Simulation summary

| Compound | Method | Remark | Result |
|---|---|---|---|
| elementary step CH3N(CH)CH3* + * → CH3N(C)CH3* + H* on Rh(111) | optB88-vdW//rev-vdW-DF2 | the same calculation in rev-vdW-DF2 missed its lab check | activation barrier from the adsorbed reactant 0.53 eV |
| reaction C2H6* → 2 CH3* on Mo/N-terminated β-Mo2N(001) | rev-vdW-DF2 | this method missed its lab check | activation barrier from the adsorbed reactant 2.34 eV; energy of the transition state relative to the gas-phase reactant 2.01 eV |
| scission of surface-bound CH3C into surface-bound CH3 and a carbon adatom on the Hf/N termination of HfN(100) | optB88-vdW//rev-vdW-DF2 | the same calculation in rev-vdW-DF2 missed its lab check; the program warned about an electronic state | activation barrier from the adsorbed reactant 1.33 eV |
| loss of one N atom from adsorbed CH2N to the surface, forming CH2* and N*, on Si-terminated TaSi2(10-12) | r2SCAN+rVV10//rev-vdW-DF2 | the same calculation in rev-vdW-DF2 missed its lab check; the surface itself rearranges | activation barrier from the adsorbed reactant 0.91 eV |